At the optB88-vdW//r2SCAN+rVV10 level, the reaction HfCp2Cl2 → Hf(C5H5)2Cl* + Cl* (HfCp2Cl2 = dichlorobis(cyclopentadienyl)hafnium) at a full inhibitor layer of butanethiol (bound by BuSH → C4H9S* + ½ H2; 6.1 per nm²), less one molecule per cell, on clean (110) surface of tungsten (1.48 nm² supercell) (remark: not checked against measurements; from a constrained structure, not a true saddle; its electronic state is in doubt; the reference layer relaxed to a lower form) shows an ETS relative to the separated reactants of 0.79 eV and an activation energy from the adsorbed state of 1.63 eV.
At the optB88-vdW//r2SCAN+rVV10 level, the reaction HfCl4 → HfCl4* (between the inhibitors) at a full inhibitor layer of p-toluidine (bound by toluidine → C7H8N* + ½ H2; 4.0 per nm²), less one molecule per cell, on bare Cu(111) (1.48 nm² cell) (remark: not checked against measurements; the inhibitors move aside, over an unknown barrier; the top may be a constrained point on the way into the layer) shows an ETS relative to the separated reactants of 0.06 eV and an activation energy from the adsorbed state of 0.70 eV.
At the optB88-vdW//r2SCAN+rVV10 level, the reaction [C5H7O2]* + Mo(CO)6 → [C5H7O2]Mo(CO)5* + CO at a full inhibitor layer of acetylacetone (enol) (bound by Hacac → C5H7O2* + ½ H2; 3.4 per nm²) on TiN(100) (clean surface) (1.78 nm² supercell) (remark: not checked against measurements; from a constrained structure, not a true saddle) shows an ETS relative to the separated reactants of 3.71 eV.
At the optB88-vdW//r2SCAN+rVV10 level, the reaction Ru(tmm)(CO)3 → Ru(tmm)(CO)2* + CO (Ru(tmm)(CO)3 = tricarbonyl(trimethylenemethane)ruthenium) at a full inhibitor layer of butanethiol (bound by BuSH + F* → C4H9S* + HF; 4.2 per nm²), less one molecule per cell, on fluorine-functionalized amorphous HfO2 at a coverage of 6.7 F/nm² (1.19 nm² supercell) (remark: not checked against measurements; one patch of a glass that a learned potential made; the slab has a lower form) shows an ETS relative to the separated reactants of 0.84 eV, an activation energy from the adsorbed state of 1.79 eV, a TS energy on the inhibited surface relative to that on the uninhibited surface, each at its best site of 0.27 eV, an E(adsorbed products) − E(separated reactants) of 0.76 eV and an E(separated products) − E(separated reactants) of 0.77 eV.
According to optB88-vdW//r2SCAN+rVV10, the reaction [C4H9Si]H* + HfCl4 → [C4H9Si]HfCl3* + HCl at a full inhibitor layer of butylsilane (bound by SiH3(nBu) → SiC4H10* + H2; 6.3 per nm²), less one molecule per cell, on clean (0001) surface of ruthenium (1.57 nm² supercell) (remark: not checked against measurements; from a constrained structure, not a true saddle; the reference layer relaxed to a lower form; the top may be a constrained point on the way into the layer) has an ETS relative to the separated reactants of 2.53 eV.
According to optB88-vdW//r2SCAN+rVV10, the reaction O-[C5H10F3Si]* + Ru(EtCp)2 → O-Ru(EtCp)* + [C5H10F3Si]EtCp (Ru(EtCp)2 = bis(ethylcyclopentadienyl)ruthenium) at a full inhibitor layer of (dimethylamino)dimethyl(3,3,3-trifluoropropyl)silane (bound by SiMe2(C2H4CF3)(NMe2) + H* → SiC5H10F3* + C2H7N; 2.1 per nm²), less one molecule per cell, on amorphous SiO2 with 4.1 OH per nm² (1.45 nm² cell) (remark: not checked against measurements; a higher saddle may lie on the way; an unconfirmed saddle; one patch of a glass that a learned potential made; the slab has a lower form) has an ETS relative to the separated reactants of 2.26 eV and an activation energy from the adsorbed state of 3.74 eV.
According to optB88-vdW//r2SCAN+rVV10, the reaction [C6H6N]* + ZnEt2 → Et* + [C6H6N]ZnEt (ZnEt2 = diethylzinc) at a full inhibitor layer of aniline (bound by aniline + OH* → C6H6N* + H2O; 4.5 per nm²) on amorphous Al2O3 surface with an OH density of 7.2 nm⁻² (1.11 nm² supercell) (remark: not checked against measurements; a higher saddle may lie on the way; one patch of a glass that a learned potential made; the slab has a lower form) has an ETS relative to the separated reactants of 2.15 eV and an activation energy from the adsorbed state of 2.74 eV.
At the rev-vdW-DF2//r2SCAN+rVV10 level, the reaction MoF6 → MoF4* + F* + F* at a full inhibitor layer of 3-hexyne (bound by hexyne → C6H9* + ½ H2; 3.3 per nm²) on clean (110) surface of molybdenum (1.54 nm² supercell) (remark: not checked against measurements; the inhibitors move aside, over an unknown barrier; the top is only an upper limit; the top may be a constrained point on the way into the layer) shows an ETS relative to the separated reactants of 0.24 eV.